Computed values

When Pb₃Cd₂S₂Te₃ (space group Cm) is calculated with r2SCAN, the effective mass of electrons is 0.19 m_e.
We ran optB86b-vdW on TiSi2-type RuAl₂ (-1% (001) biaxial strain) and found that its V/N is 13.7 Å^3/atom.